Simulation summary

monoclinic MgAu$_2$F$_8$ in #12, nanosheet, 2L by LDA => calculated energy band gap 1.72 eV
W2Al in P-3m1, (11-20) surface, 11.1 Å film by GGA-PBEsol => calculated energy band gap 0.00 eV
orthorhombic SrMgSn in #62, (100) face, 8.1 Å thick film by SCAN+rVV10 (remark: doubtful: the gap is so narrow that the bands may be crossed or inverted) => calculated energy band gap 0.03 eV
monoclinic PtV$_2$Te$_6$ in #12 by r2SCAN+D3(BJ) => calculated energy band gap 0.00 eV